Computed values

According to SevenNet-l3i5 (machine-learned potential), Sn2Te2Se [Cmc2_1] (remark: without LO-TO splitting) has a maximum zone-center phonon frequency (no LO-TO splitting) of 145 cm-1.
At the r2SCAN meta-GGA level, CuTi [Pm-3m] (in the CuHf lattice) shows a bulk modulus B0 of 68 GPa.
According to OFR2, Ti3NbFe [C2/m] (pressurized to 6 GPa) has an average DOS within approximately ±0.2 eV of the Fermi level of 0.983 states/eV per atom.
At the MACE-MPA-0 (machine-learned potential) level, Sc2GaSb [Cmcm] (remark: without LO-TO splitting) shows a maximum zone-center phonon frequency (no LO-TO splitting) of 228 cm-1.
At the MEAM (force field) level, CrCo5 [P4/mmm] shows a single-crystal elastic constant C44 of 76.49 GPa, a Voigt-Reuss-Hill Poisson ratio ν_VRH of 0.337, a longitudinal sound velocity vl (polycrystalline) of 5.810 km s⁻¹, a shear sound speed (polycrystalline) of 2.881 km s⁻¹ and a Debye temperature (elastic) of 430.9 K.
At the HSE06 hybrid DFT level, CaCl2 [Pnma] shows a bulk modulus B0 of 13 GPa.
According to MEAM (force field), VPd3 [P6_3/mmc] (remark: without LO-TO splitting) has a maximum zone-center phonon frequency (no LO-TO splitting) of 258 cm-1.
At the PBEsol+D3 level, HgMg4S5 [I-4] shows a calculated smallest valence-to-conduction band gap at the same k-point of 2.437 eV.
At the PBEsol+SOC level, Fe2Pt7 [P-31m] shows an average DOS within approximately ±0.2 eV of the Fermi level of 0.960 states/eV per atom, a largest local spin magnetic moment μ_spin of 3.050 μ_B and a magnitude of the largest atomic orbital magnetic moment of 0.098 μ_B.
According to HSE06+BSE, CS2 [P4_2/mnm] has a binding energy E_bind of the lowest momentum-direct exciton of 2.851 eV and an optical gap (lowest bright exciton) of 3.377 eV.
According to DD-r2SCANH, O1-NiO2 [P-3m1] (-3% uniaxial strain along [0001]) has a calculated smallest valence-to-conduction band gap at the same k-point of 2.411 eV.
At the r2SCAN meta-GGA level, Ti2Ta5 [R-3m] (+1% uniaxial strain along [11-20]) shows a c of 19.91 angstrom, a ρ_calc of 13.30 g/cm^3, an average distance from each atom to its closest neighbor of 2.812 angstrom, a distance from titanium to the closest atom in its first coordination shell of 2.790 angstrom, a longest Ti bond length in the first coordination shell of 2.887 angstrom and an average lateral strain of -0.379 %.
At the HSE06 hybrid DFT level, Pb3SnSe4 [I-42m] (on the lattice of Cd3SnSe4) shows a calculated Eg of 0.00 eV.
At the GGA-PBEsol level, CuAuSn [I4/mmm] (+2% biaxial strain in the (001) plane) shows an average DOS within approximately ±0.2 eV of the Fermi level of 0.307 states/eV per atom and an average in-plane stress (σxx + σyy)/2 (tensile > 0) of 1.922 GPa.
According to MACE-MPA-0 (machine-learned potential), Zn2Ge2Sb3P [C2] has an E_f of -0.04 eV per atom.
At the GGA-PBEsol level, HfSc3Zn8 [P3m1] shows a ρ_calc of 7.192 g/cm^3, an average distance from each atom to its closest neighbor of 2.679 angstrom, a cell length a of 5.186 angstrom, a c of 8.292 angstrom and an average distance from the Sc site to its 16 nearest neighbors of 3.052 angstrom.